Calculated properties

Calculations on RuLi3O3 (No. 1) with r²SCAN yield a density of 4.66 g/cm^3, an energy relative to the most stable decomposition products of 107 meV/atom and a cohesive energy E_c of 4.44 eV/atom.
Calculations on Fe4K2O7 (No. 162) with r²SCAN+U yield a density of 4.26 g/cm^3 and an energy relative to the most stable decomposition products of -5 meV/atom.
With r²SCAN+rVV10, we obtain for ZnNaSb (No. 194) a density of 4.58 g/cm^3 and a cohesive energy E_c of 2.26 eV/atom.
With r²SCAN+rVV10, we obtain for Mn3CoRbO8 (No. 160) a density of 3.92 g/cm^3, an energy relative to the most stable decomposition products of 30 meV/atom and a cohesive energy E_c of 4.97 eV/atom.
Calculations on VK3O3S (No. 11) with r²SCAN yield a density of 2.49 g/cm^3, an energy relative to the most stable decomposition products of -30 meV/atom and a cohesive energy E_c of 4.51 eV/atom.
With PBE, we obtain for ilmenite NaBiO3 (R-3) a density of 6.15 g/cm^3, an energy relative to the most stable decomposition products of -20 meV/atom and a cohesive energy E_c of 3.75 eV/atom. When it is measured, the density is 6.5 g/cm³ (given as relative density).
Calculations on BaLu2ZnO5 (P4/mbm) with r²SCAN yield a density of 8.88 g/cm^3, an energy relative to the most stable decomposition products of 120 meV/atom and a cohesive energy E_c of 5.96 eV/atom.
With r²SCAN+rVV10, we obtain for LuLaCs2O4 (No. 12) a density of 6.96 g/cm^3, an energy relative to the most stable decomposition products of 22 meV/atom and a cohesive energy E_c of 5.59 eV/atom.
Calculations on BeMg2TeF4 (No. 122) with PBE yield a density of 2.40 g/cm^3, an energy relative to the most stable decomposition products of 68 meV/atom and a cohesive energy E_c of 4.42 eV/atom.
Calculations on ScCuP2Se6 (No. 163) with r²SCAN+rVV10 yield a density of 4.61 g/cm^3, an energy relative to the most stable decomposition products of 7 meV/atom and a cohesive energy E_c of 3.76 eV/atom.
Calculations on BaC6 (No. 194) with r²SCAN yield a density of 4.06 g/cm^3, a cohesive energy E_c of 6.96 eV/atom and a density of states at the Fermi level of 0.21 per eV per atom.
Calculations on half-Heusler SnAlLi (No. 216) with r²SCAN yield a density of 3.85 g/cm^3, an energy relative to the most stable decomposition products of -12 meV/atom and a cohesive energy E_c of 3.04 eV/atom.
Calculations on V2O3 (No. 73) with r²SCAN+U yield a density of 4.78 g/cm^3 and an energy relative to the most stable decomposition products of -45 meV/atom. Measurements on V2O3 (R-3c) find a density of 4.84 g/cm³.
With r²SCAN, we obtain for Co2MoB4 (No. 71) a density of 7.53 g/cm^3, an energy relative to the most stable decomposition products of 12 meV/atom, a cohesive energy E_c of 6.04 eV/atom and a density of states at the Fermi level of 0.26 per eV per atom.
With r²SCAN+rVV10, we obtain for LaTeBr (No. 129) a density of 6.29 g/cm^3, an energy relative to the most stable decomposition products of 27 meV/atom and a cohesive energy E_c of 4.79 eV/atom.
Calculations on GeNF (Iba2) with r²SCAN+rVV10 yield a density of 4.48 g/cm^3, an energy relative to the most stable decomposition products of 23 meV/atom and a cohesive energy E_c of 4.46 eV/atom.
Calculations on NiNa5O4 (No. 59) with r²SCAN yield a density of 2.85 g/cm^3 and a cohesive energy E_c of 3.51 eV/atom.
Calculations on NbTiS4 (No. 10) with r²SCAN yield a density of 3.68 g/cm^3, an energy relative to the most stable decomposition products of 23 meV/atom, a cohesive energy E_c of 5.15 eV/atom and a density of states at the Fermi level of 0.40 per eV per atom.
Calculations on IrAgRb2F6 (No. 225) with r²SCAN yield a density of 5.81 g/cm^3 and a cohesive energy E_c of 3.82 eV/atom.
With r²SCAN+rVV10, we obtain for PaBO4 (I41/a) a density of 8.55 g/cm^3, an energy relative to the most stable decomposition products of 128 meV/atom and a cohesive energy E_c of 7.31 eV/atom.
With r²SCAN+U, we obtain for Mn3F8 (No. 5) a density of 3.30 g/cm^3 and an energy relative to the most stable decomposition products of 46 meV/atom.
Calculations on Rb3AcF6 (P21/c) with r²SCAN yield a density of 4.31 g/cm^3, an energy relative to the most stable decomposition products of 71 meV/atom and a cohesive energy E_c of 4.60 eV/atom.
Calculations on AlZnNi3La (No. 10) with r²SCAN yield a density of 7.26 g/cm^3, an energy relative to the most stable decomposition products of 50 meV/atom, a cohesive energy E_c of 4.23 eV/atom and a density of states at the Fermi level of 0.64 per eV per atom.
Calculations on VAs2 (C2/m) with r²SCAN yield a density of 6.95 g/cm^3, an energy relative to the most stable decomposition products of 7 meV/atom, a cohesive energy E_c of 3.90 eV/atom and a density of states at the Fermi level of 0.13 per eV per atom.
With PBE, we obtain for Si8C5N4 (No. 157) a density of 3.13 g/cm^3, an energy relative to the most stable decomposition products of 57 meV/atom and a cohesive energy E_c of 6.20 eV/atom.
With r²SCAN+U, we obtain for ScFe4Cu3O12 (No. 204) a density of 5.50 g/cm^3.
Calculations on Fe4ZnCuO8 (No. 160) with r²SCAN yield a density of 5.42 g/cm^3, an energy relative to the most stable decomposition products of 48 meV/atom, a cohesive energy E_c of 4.84 eV/atom and a density of states at the Fermi level of 0.20 per eV per atom.
With PBE, we obtain for Cr2AgTe4 (No. 227) a density of 6.31 g/cm^3, an energy relative to the most stable decomposition products of -32 meV/atom, a cohesive energy E_c of 3.11 eV/atom and a density of states at the Fermi level of 0.42 per eV per atom.
With r²SCAN, we obtain for BiHgBaK (No. 129) a density of 6.39 g/cm^3, an energy relative to the most stable decomposition products of 15 meV/atom and a cohesive energy E_c of 2.16 eV/atom.
With r²SCAN, we obtain for Ba2NdRuO6 (C2/m) a density of 6.65 g/cm^3 and an energy relative to the most stable decomposition products of -41 meV/atom.
Calculations on BeCoRe (No. 74) with r²SCAN yield a density of 13.31 g/cm^3, a cohesive energy E_c of 5.56 eV/atom and a density of states at the Fermi level of 0.70 per eV per atom.
With r²SCAN, we obtain for Ni5Co7Lu6 (No. 166) a density of 11.10 g/cm^3, a cohesive energy E_c of 4.88 eV/atom and a density of states at the Fermi level of 0.749 per eV per atom.